Task: estimate the RS-DDH result for silicon substituting for tin in MgAg₂SnSe₄ in I4̄2m (substitution level 1/4).
Answer: calculated widest gap near the Fermi level 1.156 eV and calculated gap between filled and empty levels 1.156 eV

Task: estimate the HSE06+D3(BJ) result for CaSb₂F₁₂ in C2 (remark: doubtful: it includes the strain energy of another functional's geometry).
Answer: formation energy -2.72 eV/atom

Task: estimate the mBEEF result for Hf₂InC in R3m.
Answer: density of states within about 0.4 eV of the Fermi level 0.291 states/eV per atom

Task: estimate the DFT (r2SCAN) result for the (101̄0) facet of Hf₄In₂BN in P3̄m1 (slab thickness = 5.8 Å).
Answer: density of states within about 0.2 eV of the Fermi level 0.717 states/eV per atom